Computed values

1. CdCu₂Se₃SnTe (space group Cm): r2SCAN+rVV10 density 5.87 g/cm³, energy above competing phases 21 meV/atom, cohesive energy 3.32 eV/atom